crystal & symmetry & theory & lowest zone-center optical phonon frequency (negative if imaginary) [1/cm] & orientation-averaged phonon thermal conductivity at room temperature [W/(m·K)] & κ$_L$ perpendicular to c at room temperature [W/(m·K)] & lattice thermal conductivity parallel to c (300 K) [W/(m·K)] & isotropic average of the lattice thermal conductivity tensor at room temperature in the absence of isotopic disorder [W/(m·K)] \\
\hline
Ga$_2$S$_2$Se & I4$_1$md & DFT (r2SCAN) & 58.56 & 4.556 & 4.689 & 4.288 & 4.625 \\